## Mo8Co5Ir3 (Fmm2)
optB88-vdW results
remark: doubtful: it includes the strain energy of another functional's geometry
energy relative to the composition-weighted average of MoIr and MoCo in their Pmma forms: 10.62 meV atom⁻¹

## Mo4Co3Ir (Pmm2)
RPA@r2SCAN results
energy relative to the composition-weighted average of MoIr and MoCo in their Pmma forms: 11.55 meV atom⁻¹